DFT results

With HSE06 on r2SCAN+rVV10 geometries, we obtain for the antipolar Pbca phase of Hf0.5Zr0.5O2 with Sr substituted on 3.12% of the cation sites and 1.56% of the O sites vacant for charge compensation (in-plane cell vectors of the polar phase's (001) plane scaled by +2% biaxial strain, own orientation of lowest energy, one special quasi-random Zr16Hf15SrO63 cell) (remark: not checked against measurements) an energy referenced to the polar Pca21 film of -19.7 meV per formula unit. Calculations on polar o-HfO2 with 6.25% of the cations replaced by Ba and 3.12% of the O sites left vacant as compensation (in-plane cell vectors of the polar phase's (001) plane scaled by +2% biaxial strain, own orientation of lowest energy, one special quasi-random Hf30Ba2O62 cell) with DFT (r2SCAN) (remark: not checked against measurements) yield an energy referenced to the polar Pca21 film of -18.2 meV per formula unit.